Compound & Space group & Functional & Remark & Result \\
\hline
W$_{3}$MoS$_{8}$ & P$\bar{6}$m2, No. 187 & r2SCAN+SOC & The undoped crystal's own electrons and holes change the coefficient by 10 μV/K or more up to 10¹⁸ per cm³ at 900 K, and the second set's often at heavier doping and lower temperature too. Those values hang on the gap, and on giving electrons and holes the same relaxation time. r2SCAN usually makes a gap too narrow & thermoelectric power of the undoped crystal at 600 K -67 μV K⁻¹; thermoelectric power of the undoped crystal at 900 K -17 μV K⁻¹ \\
Ag$_{4}$Bi$_{2}$O$_{5}$ & Pnna, No. 52 & r2SCAN+SOC & - & S$_{b}$ (undoped, 900 K) -789 μV K⁻¹; intrinsic Seebeck coefficient along the c axis at 900 K -544 μV K⁻¹ \\
rhombohedral Bi$_{2}$Te$_{3}$ & R$\bar{3}$m, No. 166 & HSE06+SOC & - & intrinsic Seebeck coefficient along the a axis at 300 K 4 μV K⁻¹; intrinsic Seebeck coefficient along the a axis at 900 K -15 μV K⁻¹ \\
Ba$_{2}$ZnBiSb & Cmc2$_{1}$, No. 36 & HSE06+SOC & - & intrinsic Seebeck coefficient along the a axis at 900 K -5 μV K⁻¹ \\
BiCdSe$_{2}$I & C2/m, No. 12 & r2SCAN+SOC & The undoped crystal's own electrons and holes change the coefficient by 10 μV/K or more up to 10¹⁸ per cm³ at 900 K, and the second set's often at heavier doping and lower temperature too. Those values hang on the gap, and on giving electrons and holes the same relaxation time. r2SCAN usually makes a gap too narrow. HSE06 gives these bands a gap of 1.58 eV & intrinsic thermopower along the second most conductive direction at 600 K 494 μV K⁻¹; zero-doping Seebeck coefficient at 600 K in the third most conductive principal direction 226 μV K⁻¹ \\
InTe$_{2}$Se & P2$_{1}$/m, No. 11 & r2SCAN+SOC & The undoped crystal's own electrons and holes change the coefficient by 10 μV/K or more up to 10²¹ per cm³ at 300 K, up to 10²¹ at 600 K and up to 10²¹ at 900 K, and the second set's often at heavier doping and lower temperature too. Those values, of which some even have their sign reversed, hang on the overlap, and on giving electrons and holes the same relaxation time. r2SCAN can close a real gap & thermoelectric power of the undoped crystal at 900 K -1 μV K⁻¹ \\
BiPdSbO6 & P-31c & r2SCAN+SOC & The undoped crystal's own electrons and holes change the coefficient by 10 μV/K or more up to 10¹⁸ per cm³ at 900 K, and the second set's often at heavier doping and lower temperature too. Those values hang on the gap, and on giving electrons and holes the same relaxation time. r2SCAN usually makes a gap too narrow. HSE06 gives these bands a gap of 2.10 eV & intrinsic Seebeck coefficient along the a axis at 600 K -153 μV K⁻¹; intrinsic Seebeck coefficient along the c axis at 600 K -71 μV K⁻¹ \\
BaAgBiSe3 & P21/m & r2SCAN+SOC & The undoped crystal's own electrons and holes change the coefficient by 10 μV/K or more up to 10¹⁸ per cm³ at 600 K and up to 10¹⁹ at 900 K, and the second set's often at heavier doping and lower temperature too. Those values, of which some even have their sign reversed, hang on the gap, and on giving electrons and holes the same relaxation time. r2SCAN usually makes a gap too narrow. HSE06 gives these bands a gap of 1.00 eV & zero-doping Seebeck coefficient at 300 K in the third most conductive principal direction -972 μV K⁻¹; zero-doping Seebeck coefficient at 600 K in the third most conductive principal direction -282 μV K⁻¹ \\
C$_{8}$H$_{16}$Au$_{2}$N$_{8}$Zn & C2/m, No. 12 & r2SCAN+SOC & - & undoped thermopower at 900 K with ∇T along the direction of best electrical conduction 26 μV K⁻¹ \\
Dy$_{3}$AlC & Pm$\bar{3}$m, No. 221 & HSE06 hybrid DFT & - & thermoelectric power of the undoped crystal at 300 K -32 μV K⁻¹; thermoelectric power of the undoped crystal at 600 K -28 μV K⁻¹; thermoelectric power of the undoped crystal at 900 K -21 μV K⁻¹ \\
BaP$_{4}$Te$_{2}$ & Pnma, No. 62 & r2SCAN+SOC & The undoped crystal's own electrons and holes change the coefficient by 10 μV/K or more up to 10¹⁸ per cm³ at 900 K, and the second set's often at heavier doping and lower temperature too. Those values hang on the gap, and on giving electrons and holes the same relaxation time. r2SCAN usually makes a gap too narrow. HSE06 gives these bands a gap of 1.64 eV & thermoelectric power of the undoped crystal at 600 K -243 μV K⁻¹ \\
WMo$_{3}$Se$_{8}$ & P$\bar{6}$m2, No. 187 & r2SCAN+SOC & The undoped crystal's own electrons and holes change the coefficient by 10 μV/K or more up to 10¹⁸ per cm³ at 900 K, and the second set's often at heavier doping and lower temperature too. Those values hang on the gap, and on giving electrons and holes the same relaxation time. r2SCAN usually makes a gap too narrow & thermoelectric power of the undoped crystal at 600 K -139 μV K⁻¹; thermoelectric power of the undoped crystal at 900 K -62 μV K⁻¹ \\